Simulation summary

formula  case  theory  remark  net s spin on the atom (in its PAW sphere) [electrons]  net p spin on the atom (in its PAW sphere) [electrons]  net d spin on the atom (in its PAW sphere) [electrons]
amorphous InGaZnO4 quenched at 3 K/ps  In atom (neighbours O at 2.05, 2.06, 2.13, 2.18 and 2.30 Å; nearest metal Zn at 3.12 Å; 4.36 Å from the defect) at interstitial H (charge 0; as H on metal; nearest metals Zn at 1.8 Å, Zn at 1.9 Å, Ga at 2.5 Å, Zn at 2.8 Å and Ga at 3.2 Å)  LAK on r2SCAN geometries  a learned potential made the glass; the structure isn't a minimum in HSE06; this form is never the stable one in HSE06  -0.003  0.001  0.002
amorphous gallium-zinc oxide (1:2 Ga:Zn)  Ga atom (neighbours O at 1.83, 1.83, 1.85 and 1.89 Å; nearest metal Zn at 2.84 Å; 3.99 Å from the defect) at an O vacancy (charge +1; the missing O was bonded to 4 Zn; nearest metals Zn at 1.8 Å, Zn at 2.4 Å, Zn at 2.5 Å, Zn at 2.5 Å and Ga at 3.2 Å)  LAK on r2SCAN geometries  a learned potential made the glass; this form is never the stable one in HSE06  0.002  0.001  0.000